Simulation summary

DFT-LDA predicts that AuMo₂O₈Sb (P2, no. 3) has a CBM effective mass of 1.23 m_e.
LAK predicts that BaO₉Sr₂Ti₃ (P4/mmm, no. 123) (uniaxial [110] strain of +3%, laterally clamped) has a CBM effective mass of 0.65 m_e.
DFT (PBEsol) predicts that SnSiO4 (R-3m) has a CBM effective mass of 0.54 m_e.
WC gives ordered Hf₀.₇₅Zr₀.₂₅O₂ (Pmm2, no. 25) ((100)-plane biaxial strain: +1.5%) a CBM effective mass of 1.22 m_e.
DFT (PBE) predicts that AlAs₂Sc (R3m, no. 160) has a CBM effective mass of 0.91 m_e.
r2SCAN meta-GGA predicts that As₂CaMg₂ (P3̄m1, no. 164) has a CBM effective mass of 0.38 m_e.
DFT (PBE) predicts that a sheet of Al3Se2S (remark: doubtful) has a CBM effective mass of 0.51 m_e.
DFT (PBE) gives ordered In₀.₄Al₀.₄Ga₀.₂P (C2, no. 5) a CBM effective mass of 0.12 m_e.
DFT (PBE) predicts that F₂I₄Na₃Sc (I4/mmm, no. 139) (remark: doubtful) has a CBM effective mass of 3.05 m_e.
DFT (PBEsol) gives Na3LiCl4 (P-43m) a CBM effective mass of 0.48 m_e.
r2SCAN meta-GGA gives PbSrTi2O6 (I-42m) (remark: doubtful) a CBM effective mass of 0.67 m_e.
DFT (PBE) predicts that GeMgN₂ (P3m1, no. 156) (remark: doubtful: the gap is so narrow that the bands may be inverted) has a CBM effective mass of 0.12 m_e.
DFT (PBE) gives ordered In₁.₅Al₀.₅O₃ (R3, no. 146) (uniaxial [0001] strain of -2.4%, laterally clamped) a CBM effective mass of 0.21 m_e.
GLLB-SC predicts that ordered W₀.₅Mo₀.₅SeTe (Cm, no. 8) has a CBM effective mass of 0.52 m_e.
r²SCAN+rVV10 predicts that H₈In₂Mg (P3̄m1, no. 164) has a CBM effective mass of 0.58 m_e.
MS2 predicts that ordered Mg₀.₂₅Cd₀.₁₂₅Zn₀.₆₂₅Se (R3m, no. 160) has a CBM effective mass of 0.13 m_e.
r²SCAN+rVV10 predicts that Sc2GeSiO7 (Cm) (-0.8% biaxial strain in the (001) plane) has a CBM effective mass of 2.19 m_e.
PBE+D3(BJ) predicts that Al5P3As2 (R3m) (+1.5% biaxial strain in the (0001) plane) has a CBM effective mass of 0.34 m_e.
DFT (PBE) predicts that ordered Cd₀.₅Zn₀.₅Se₀.₅Te₀.₅ (Pm, no. 6) has a CBM effective mass of 0.07 m_e.
PBE+D3(BJ) gives ordered Sn₀.₅Si₀.₅Se₂ (P2, no. 3) (remark: doubtful) a CBM effective mass of 0.56 m_e.
DFT (PBEsol) gives LiNbO3-type ZnSnO3 (R3c) (+1% uniaxial strain along [11-20]) a CBM effective mass of 0.18 m_e.
PBEsol+D3 gives CaBeO4 (P21/c) a CBM effective mass of 1.38 m_e.
GLLB-SC gives AlBN₂ (Amm2, no. 38) a CBM effective mass of 0.46 m_e.
DFT (PBE) gives InGaAlAs3 (P3m1) (remark: doubtful: the gap is so narrow that the bands may be inverted) a CBM effective mass of 0.03 m_e.